DFT results

We ran LDA on GeSi₃C₃Sn (P3m1) (remark: without LO-TO splitting) and found that its highest Γ-point phonon frequency is 821 1/cm.
We ran PET-MAD-S 1.6+D3(BJ) (machine-learned potential) on BiIn₂SbTe₆ (Cm) (remark: without LO-TO splitting) and found that its highest Γ-point phonon frequency is 173 1/cm.
When GaAl₂As₂Sb (Cm) is calculated with GGA-PBE (remark: without LO-TO splitting), the highest Γ-point phonon frequency is 342 1/cm.
When Ni₂Cu₃ (C2/m) is calculated with EAM (force field) (remark: without LO-TO splitting), the highest Γ-point phonon frequency is 254 1/cm.
When MoAg (P2₁/m) is calculated with GGA-PBEsol (remark: without LO-TO splitting), the highest Γ-point phonon frequency is 228 1/cm.
When TaNb4N5 (I4/m) is calculated with PET-MAD-S 1.6 (machine-learned potential) (remark: without LO-TO splitting), the highest Γ-point phonon frequency is 565 1/cm.
When Cd2HgS2Te (P3m1) is calculated with GGA-PBEsol (remark: without LO-TO splitting), the highest Γ-point phonon frequency is 279 1/cm.
We ran MACE-MPA-0 (machine-learned potential) on TaNb2C3 (Immm) (remark: without LO-TO splitting) and found that its highest Γ-point phonon frequency is 627 1/cm.
We ran PET-OMat-S (machine-learned potential) on PbGeCSi (R3m) (remark: without LO-TO splitting) and found that its highest Γ-point phonon frequency is 701 1/cm.
We ran PET-OMat-S (machine-learned potential) on Nb₅VN₃ (Cm) (remark: without LO-TO splitting) and found that its highest Γ-point phonon frequency is 586 1/cm.
When ordered Zr₀.₅Ti₀.₅Si (Pmn2₁) is calculated with PET-OMat-S (machine-learned potential) (remark: without LO-TO splitting), the highest Γ-point phonon frequency is 410 1/cm.
We ran GGA-PBEsol on WSiC₂ (R3m) (remark: without LO-TO splitting) and found that its highest Γ-point phonon frequency is 781 1/cm.
We ran GGA-PBE on In2CS (R3m) (remark: without LO-TO splitting) and found that its highest Γ-point phonon frequency is 510 1/cm.
We ran PET-MAD-S 1.6 (machine-learned potential) on ordered Hg₀.₅Zn₀.₅Se (P6₃mc) (remark: without LO-TO splitting) and found that its highest Γ-point phonon frequency is 224 1/cm.
We ran SevenNet-l3i5+D3(BJ) (machine-learned potential) on CuGaPCl (R3m) (remark: without LO-TO splitting) and found that its highest Γ-point phonon frequency is 366 1/cm.
We ran MACE-MPA-0 (machine-learned potential) on RhNi₂Al₃ (C2/m) (remark: without LO-TO splitting) and found that its highest Γ-point phonon frequency is 350 1/cm.
We ran GGA-PBE on Ga₃NPAs (P3m1) (remark: without LO-TO splitting) and found that its highest Γ-point phonon frequency is 543 1/cm.
We ran SevenNet-0 (machine-learned potential) on HfZr₂Ti₃N₆ (C2/m) (remark: without LO-TO splitting) and found that its highest Γ-point phonon frequency is 558 1/cm.
We ran GGA-PBEsol on MgZn₄S₄Se (R3m) (remark: without LO-TO splitting) and found that its highest Γ-point phonon frequency is 387 1/cm.
We ran PET-OMAD-S (machine-learned potential) on PtPdSi2 (Pmc21) (remark: without LO-TO splitting) and found that its highest Γ-point phonon frequency is 391 1/cm.
We ran PET-OMat-S+D3(BJ) (machine-learned potential) on ordered K₀.₆Na₀.₄Cl (Immm) (remark: without LO-TO splitting) and found that its highest Γ-point phonon frequency is 208 1/cm.
When MnFe₂Co₂ (Immm) is calculated with MEAM (force field) (remark: without LO-TO splitting), the highest Γ-point phonon frequency is 263 1/cm.
We ran PET-OMat-S (machine-learned potential) on TiVSi2 (Cmmm) (remark: without LO-TO splitting) and found that its highest Γ-point phonon frequency is 391 1/cm.
We ran PET-OMat-S (machine-learned potential) on MgZn4Te5 (R3m) (remark: without LO-TO splitting) and found that its highest Γ-point phonon frequency is 274 1/cm.
We ran Stillinger-Weber (force field) on Hg2Zn3S5 (R3m) (remark: without LO-TO splitting) and found that its highest Γ-point phonon frequency is 455 1/cm.
When Sn2GeSeTe2 (P3m1) is calculated with GGA-PBEsol (remark: without LO-TO splitting), the highest Γ-point phonon frequency is 158 1/cm.
When ordered PdGe₀.₅Si₀.₅ (Pmn2₁) is calculated with SevenNet-l3i5 (machine-learned potential) (remark: without LO-TO splitting), the highest Γ-point phonon frequency is 325 1/cm.
When Sr₂HfZrO₆ (I4/m) is calculated with GGA-PBEsol (remark: without LO-TO splitting), the highest Γ-point phonon frequency is 813 1/cm.
When ordered InTe₀.₅S₀.₅ (Pmn2₁) is calculated with PET-MAD-S 1.6 (machine-learned potential) (remark: without LO-TO splitting), the highest Γ-point phonon frequency is 304 1/cm.
We ran PET-OMat-S (machine-learned potential) on CdHgSTe (R3m) (remark: without LO-TO splitting) and found that its highest Γ-point phonon frequency is 241 1/cm.
When ordered W₀.₅Mo₀.₅Si₂ (Cmmm) is calculated with PET-OMat-S (machine-learned potential) (remark: without LO-TO splitting), the highest Γ-point phonon frequency is 427 1/cm.
We ran EAM (force field) on MgAg (R-3m) (remark: doubtful: it relaxed to a cell whose proportions differ from the given one's by over 8%; without LO-TO splitting) and found that its highest Γ-point phonon frequency is 243 1/cm.